DFT results

With ωB97X, we obtain for the osmium oxide OsO₄ in C2/c (under an applied pressure of 1.5 GPa) a calculated smallest direct gap of 9.556 eV and a median energy of the optical transitions of 13.05 eV.
With TASK, we obtain for PtI₂Br in C2/c ((001) biaxial strain, ε = +2%) a calculated smallest direct gap of 0.569 eV.
With HSE, we obtain for Ga4NP2As in Pmm2 a calculated smallest direct gap of 0.952 eV.
Calculations on B2SbAs in Cm with HSE12s yield a calculated smallest direct gap of 1.215 eV and a hole mass (harmonic mean over directions) of 0.280 m_e.